According to DFT (PBEsol), SnGeSi8 [Imm2] (+2% uniaxial strain along [001], other dimensions held) (remark: doubtful: the gap is so narrow that the bands may be inverted) has an electron effective mass of 0.27 m_e.

At the GFN1-xTB (tight binding) level, HfTi3O8 [Immm] (-0.8% uniaxial strain along [100]) (remark: doubtful) shows an electron effective mass of 1.92 m_e.

At the WC level, a nanosheet of WMoS3Se (-1% uniaxial strain in its plane, at right angles to a shortest lattice vector) shows an electron effective mass of 0.42 m_e.

According to r2SCAN meta-GGA, Cd2HgZnTe4 [Cm] (+4.5% shear strain between [001] and [010]) has an electron effective mass of 0.06 m_e.

At the rVV10 level, C6H8B2Te4 [P-1] shows an electron effective mass of 1.16 m_e.

At the DFT-LDA level, LiYRhSb [F-43m] shows an electron effective mass of 0.37 m_e.

According to r2SCAN meta-GGA, MgAgCl3 [R-3] has an electron effective mass of 0.36 m_e.

According to HSE06+D3, ScBr2I [C2/m] (+2.4% biaxial strain in the (001) plane) (remark: doubtful) has an electron effective mass of 1.53 m_e.

At the TASK level, alpha-PbO [P4/nmm] (+6.75% shear strain between [100] and [001]) shows an electron effective mass of 0.36 m_e.

According to mBJ, ScInO3 [P2/m] has an electron effective mass of 0.83 m_e.

According to N12, KRb3Li4Te4 [I4mm] has an electron effective mass of 0.23 m_e.

According to DFT (PBEsol), BaSrW2O8 [I-4] (remark: doubtful) has an electron effective mass of 1.94 m_e.

According to LMBJ, SrAgTeCl [P4/nmm] has an electron effective mass of 0.31 m_e.

According to DFT (PBEsol), InGa2Sc3N6 [Amm2] has an electron effective mass of 0.10 m_e.

At the rVV10 level, O [P41212] shows an electron effective mass of 1.81 m_e.

According to TPSS, Ca2NCl [R-3m] (+3% shear strain between [1-100] and [11-20]) (remark: doubtful) has an electron effective mass of 0.59 m_e.

According to vdW-DF-C09, Sc4GaN5 [I-4m2] has an electron effective mass of 0.91 m_e.

At the HSE06 hybrid DFT level, CdPb4S5 [I4/mmm] shows an electron effective mass of 0.26 m_e.

According to r2SCAN meta-GGA, Pb2Ge3Se5 [R-3m] (remark: doubtful: the gap is so narrow that the bands may be inverted) has an electron effective mass of 0.10 m_e.

According to rVV10, C5H5BO4 [P21/c] (remark: doubtful) has an electron effective mass of 6.04 m_e.

According to rev-vdW-DF2, LaFCl2 [R3m] (+1.5% uniaxial strain along [1-100]) (remark: doubtful: the pseudopotential, basis or grid may have caused an error) has an electron effective mass of 2.30 m_e.

At the r2SCAN meta-GGA level, RbKCu4Cl4I2 [Pm] shows an electron effective mass of 0.41 m_e.

At the AM05 level, Ba2ZnWO6 [Fm-3m] shows an electron effective mass of 1.43 m_e.

At the r2SCAN meta-GGA level, NaTlZn2P2 [P-3m1] shows an electron effective mass of 0.34 m_e.

At the DFT (PBEsol) level, BaMgYTaO6 [F-43m] shows an electron effective mass of 0.67 m_e.

At the r2SCAN+D3(BJ) level, C16H4Cl4N4 [P-1] (at 2 GPa) shows an electron effective mass of 1.58 m_e.

At the r2SCAN meta-GGA level, YSc2AlN4 [C2/m] (+2% biaxial strain in the (010) plane, other dimensions held) shows an electron effective mass of 0.34 m_e.

According to r2SCAN meta-GGA, SnNb2O6 [C2/c] has an electron effective mass of 1.59 m_e.

According to DFT (PBEsol), Lu2Ni2O7 [Fd-3m] has an electron effective mass of 0.84 m_e.

According to HSE06 hybrid DFT, Cs2KRbMg2Cd2Sb4 [Fmm2] (+2.4% uniaxial strain along [100]) has an electron effective mass of 0.18 m_e.

According to DFT (PBEsol), Rb2PbTe2 [Ibam] (-0.75% biaxial strain in the (001) plane) (remark: doubtful) has an electron effective mass of 0.86 m_e.

According to EV93, SO2 [Aea2] has an electron effective mass of 3.24 m_e.